3C-SiC (F-43m), Cl on C's site
functional: DD-RSH-CAM
remark: a further charge may be stable
highest stable charge state: 3 e
lowest stable charge state: 0.00 e

zinc-blende Ge0.5Si0.5, Ba incorporated on the Si sublattice (Ba_{Si})
functional: DD-RSH-CAM
remark: a further charge may be stable
highest stable charge state: 0.00 e

monoclinic arsenic triselenide (P2_1/c), B at an interstitial site (B_{i})
functional: r²SCAN+rVV10 with HSE06 band edges
remark: a charge may not be stable; a lower state may be missing
highest stable charge state: 3 e

CuAu-ordered Ga0.5Al0.5As, Mo incorporated on the Al sublattice (Mo_{Al}), alloy with an ordered atomic arrangement
functional: r²SCAN with HSE06 band edges
highest stable charge state: 1 e
lowest stable charge state: -1 e

triclinic ordered Hf0.5Zr0.5O2 (P-1), Cu incorporated on the Zr sublattice (Cu_{Zr}), alloy with an ordered atomic arrangement
functional: HSE
remark: the carriers may be the host's own; a charge may not be stable; a further charge may be stable; this method missed its lab check
highest stable charge state: 3 e

t-zirconia, Zn at an interstitial site (Zn_{i})
functional: HSE
remark: a further charge may be stable; a lower state may be missing; this method missed its lab check
highest stable charge state: 2 e
lowest stable charge state: 0.00 e

wurtzite cadmium selenide (P6_3mc), Mo at an interstitial site (Mo_{i})
functional: HSE
remark: a lower state may be missing; a further charge may be stable; this method missed its lab check
highest stable charge state: 3 e
lowest stable charge state: 0.00 e

cubic boron nitride, Mg incorporated on the B sublattice (Mg_{B})
functional: DD-RSH-CAM
remark: this method missed its lab check
highest stable charge state: 1 e
lowest stable charge state: -1 e